At the r2SCAN+rVV10 level, a C atom (bonded to 3 H and In; one of 2 alike) of intact adsorbed InMe2(OiPr) on SiO2(101) (α-cristobalite, single SiOH: 4.9 nm⁻²) (surface concentration Γ = 0.61 nm⁻²) (remark: at best metastable, as a reacted form is lower) shows a bond length d(C-H) of 1.09 angstrom, a bond length d(C-In) of 2.14 angstrom and a height z (z = 0 at the top heavy atom of the adsorbate-free surface) of 1.2 angstrom.